| Compound | Method | Remark | Result |
|---|---|---|---|
| aluminum hafnium tantalum oxide glass (Hf/(Al+Hf+Ta) = 0.29, Ta/(Al+Hf+Ta) = 0.25) | r2SCAN with HSE06's shift | a learned potential made the glass | calculated Tauc gap 4.85 eV; index of refraction at 633 nm 1.943 |
| tantalum titanium oxide glass (Ti/(Ta+Ti) = 0.26) | r2SCAN with HSE06's shift | a learned potential made the glass | calculated Tauc gap 4.41 eV; index of refraction at 633 nm 2.167 |
| zirconium yttrium oxide glass (Y/(Zr+Y) = 0.22) | r2SCAN with HSE06's shift | a learned potential made the glass | calculated Tauc gap 5.28 eV; index of refraction at 633 nm 2.114 |
| amorphous Al53Ta36La11 oxide | r2SCAN with HSE06's shift | a learned potential made the glass | calculated Tauc gap 4.99 eV; index of refraction at 633 nm 1.887 |
| amorphous La56Zr25Al19 oxide | r2SCAN with HSE06's shift | a learned potential made the glass | calculated Tauc gap 5.31 eV; index of refraction at 633 nm 2.025 |
| silicon aluminum boron oxide glass (Al/(Si+Al+B) = 0.11, B/(Si+Al+B) = 0.1) | r2SCAN with HSE06's shift | a learned potential made the glass | calculated Tauc gap 7.52 eV; index of refraction at 633 nm 1.471 |
| silicon aluminum oxide glass (Al/(Si+Al) = 0.1) | r2SCAN with HSE06's shift | a learned potential made the glass | calculated Tauc gap 7.37 eV; index of refraction at 633 nm 1.478 |
| amorphous Ti76Ta9Hf8Zr7 oxide | r2SCAN with HSE06's shift | a learned potential made the glass | calculated Tauc gap 4.11 eV; index of refraction at 633 nm 2.325 |
| amorphous Si52Y21Mg17Al10 oxynitride with 20% N | r2SCAN with HSE06's shift | a learned potential made the glass | calculated Tauc gap 5.25 eV; index of refraction at 633 nm 1.773 |
| tin aluminum oxide glass (Al/(Sn+Al) = 0.31) | r2SCAN with HSE06's shift | a learned potential made the glass | calculated Tauc gap 2.72 eV; index of refraction at 633 nm 1.979 |
| Si–Te–Se glass (38 at.% Si, 32 at.% Te and 30 at.% Se) | r2SCAN with HSE06's shift | a learned potential made the glass; this method failed a lab check: Tauc gap, between like materials | calculated Tauc gap 1.75 eV |
| aluminum magnesium oxide glass (Mg/(Al+Mg) = 0.37) | r2SCAN with HSE06's shift | a learned potential made the glass | calculated Tauc gap 4.95 eV; index of refraction at 633 nm 1.661 |
| amorphous As28In12Se60 | r2SCAN with HSE06's shift | a learned potential made the glass; this method failed a lab check: Tauc gap, between like materials | calculated Tauc gap 1.39 eV |
| hafnium titanium silicon oxide glass (Hf0.73Ti0.15Si0.12O2) | r2SCAN with HSE06's shift | a learned potential made the glass | calculated Tauc gap 4.59 eV; index of refraction at 633 nm 2.028 |
| tantalum yttrium oxide glass (Y/(Ta+Y) = 0.14) | r2SCAN with HSE06's shift | a learned potential made the glass | calculated Tauc gap 4.64 eV; index of refraction at 633 nm 2.111 |
| amorphous Zr67Ge5Te28 oxide | r2SCAN with HSE06's shift | a learned potential made the glass | calculated Tauc gap 4.25 eV; index of refraction at 633 nm 2.136 |
| silicon zinc oxide glass (Zn/(Si+Zn) = 0.31) | r2SCAN with HSE06's shift | a learned potential made the glass | calculated Tauc gap 4.67 eV; index of refraction at 633 nm 1.568 |
| YSiZrHfON glass (11.4 at.% Y, 8.9 at.% Si, 8.9 at.% Zr, 7.8 at.% Hf, 53 at.% O and 10.1 at.% N) | r2SCAN with HSE06's shift | a learned potential made the glass | calculated Tauc gap 4.18 eV; index of refraction at 633 nm 2.065 |
| hafnium barium oxide glass (Ba/(Hf+Ba) = 0.08) | r2SCAN with HSE06's shift | a learned potential made the glass | calculated Tauc gap 5.52 eV; index of refraction at 633 nm 2.056 |
| SiON glass (40.7 at.% Si, 15.4 at.% O and 43.9 at.% N) | r2SCAN with HSE06's shift | a learned potential made the glass | calculated Tauc gap 5.03 eV; index of refraction at 633 nm 1.906 |
| hafnium titanium strontium oxide glass (Ti/(Hf+Ti+Sr) = 0.32, Sr/(Hf+Ti+Sr) = 0.17) | r2SCAN with HSE06's shift | a learned potential made the glass | calculated Tauc gap 4.41 eV; index of refraction at 633 nm 2.094 |
| lanthanum niobium oxide glass (Nb/(La+Nb) = 0.42) | r2SCAN with HSE06's shift | a learned potential made the glass | calculated Tauc gap 4.74 eV; index of refraction at 633 nm 2.088 |
| silicon boron aluminum germanium oxide glass (B/(Si+B+Al+Ge) = 0.25, Al/(Si+B+Al+Ge) = 0.21, Ge/(Si+B+Al+Ge) = 0.16) | r2SCAN with HSE06's shift | a learned potential made the glass | calculated Tauc gap 5.97 eV; index of refraction at 633 nm 1.514 |
| amorphous Ti38Zr30Nb19Si13 oxide | r2SCAN with HSE06's shift | a learned potential made the glass | calculated Tauc gap 4.22 eV; index of refraction at 633 nm 2.170 |